thermal ALD of Ir on Ir(111) from Ir(CH2CHCH2)(CO)3, then NH3, then H2, doses: 10 Pa for 2 s then 100 Pa for 10 s then 100 Pa for 10 s, with 5 s purges by a mean-field microkinetic model on RPBE//rev-vdW-DF2 (worse than guessing on published processes) (remark: this model missed its lab check; the model has no sink for the precursor's carbon, so any that stays limits growth; no growth of Ir; that may be false, as this functional puts deposition too far uphill) -> net Ir growth per cycle at 100 °C 0.00 atoms/nm²